First-principles data

r²SCAN with semicore states predicts that an In atom (bonded to 6 O at 2.14 to 2.24 Å) in amorphous In-Ga-Zn oxide (In:Ga:Zn = 1:4:1) (defect-free, quenched sample 8) (remark: such values missed their lab check, which had only other elements; a learned potential made the glass) has a quadrupole coupling C_Q of ¹¹⁵In of -138 MHz. r²SCAN molecular dynamics gives the recoil ejection of O from the surface of initially clean TiN(100) in which N is replaced by 2 O, 2.8 per square nanometre (kick along the outward normal to the O atom, which has 1 O-Ti bond to the surface and is outermost, 0.71 nm² cell at 0 K) (remark: not checked against measurements; from the kinematics of one elastic head-on hit from behind, so not a sputtering threshold) a minimum He ion energy to give the threshold recoil of 13.0 eV, a minimum Ne ion energy to give the threshold recoil of 8.44 eV, a minimum Ar ion energy to give the threshold recoil of 10.2 eV, a minimum Kr ion energy to give the threshold recoil of 15.5 eV, a minimum Xe ion energy to give the threshold recoil of 21.5 eV and a minimum electron energy to give the threshold recoil of 57.5 keV. HSE06 (partly with r²SCAN force constants) + T-matrix gives an Y-for-C substitution (Y_C) in zinc-blende CSi (charge +3, Y relaxed off the site) (remark: not checked against measurements; the defect's scattering is probably a little low; a charged defect's resonance can depend on the cell's size; from a small supercell, whose images affect the defect strongly) a lowest resonant phonon-scattering frequency (sharp or broad, from the scattering phase shifts) of 2.4 THz. harmonic transition-state theory on r²SCAN+rVV10//rev-vdW-DF2 predicts that CH3CH2I* dissociation to CH3CHI* and H* on the Mo(110) surface at a Cp precoverage of 2.3 nm⁻² (1.75 nm² cell) (remark: the same calculation in rev-vdW-DF2 missed its lab check on clean surfaces' barriers; only an estimate, as no saddle converged; may be too fast, as any rise to the separated fragments isn't counted; a reactant or product has no intact minimum; further bonds break past the saddle) has a log10 of the forward rate constant in s⁻¹ (200 °C) of 11.4, a log10 of the forward rate constant in s⁻¹ (300 °C) of 11.5 and a log10 of the forward rate constant in s⁻¹ (400 °C) of 11.6.